Simulation summary

zinc tetracyanoplatinate (space group P4_2/mcm) | HSE06 | calculated smallest direct gap: 5.59 eV
Ba2Tl2O3 (space group R-3m) | r²SCAN | calculated smallest direct gap: 2.36 eV
Li3ScGeO5 (space group P1) | HSE06 | calculated smallest direct gap: 5.83 eV
Lu2TeS2 (space group Immm) | HSE06 | calculated smallest direct gap: 2.87 eV
PtRb2C2 (space group P-3m1) | HSE06 | calculated smallest direct gap: 1.81 eV
Cu2O (space group Pn-3m) | HSE06 | calculated smallest direct gap: 1.96 eV | crystal density: 6.06 g/cm3 | decomposition energy (negative if stable): -14 meV atom⁻¹; vs experiment: band gap 2.17 eV (yellow exciton series), density 6 g/cm³ (cubic)
scandium carbodiimide (space group C2/m) | HSE06 | calculated smallest direct gap: 4.37 eV
La2AgPaO6 (space group P63/mmc) | r²SCAN | calculated smallest direct gap: 3.38 eV
BaCaZr2O6 (space group Pmn21) | r²SCAN | calculated smallest direct gap: 4.32 eV
defect chalcopyrite Al2HgSe4 | HSE06 | calculated smallest direct gap: 2.46 eV | calculated energy gap including spin-orbit interaction: 2.32 eV
Y(CO3)(OH) (space group Fdd2) | r²SCAN | calculated smallest direct gap: 5.81 eV
aluminum oxide hydroxide (space group Pmn2_1) | HSE06 | calculated smallest direct gap: 7.86 eV
Ba3SrTa2O9 (space group P-3m1) | HSE06 | calculated smallest direct gap: 5.07 eV
SnMgF4 (space group C2/c) | HSE06 | calculated smallest direct gap: 4.57 eV
InOCl (space group Pmmn) | HSE06 | calculated smallest direct gap: 4.08 eV
CuBiI (space group R-3m) | r2SCAN+rVV10 | calculated smallest direct gap: 0.63 eV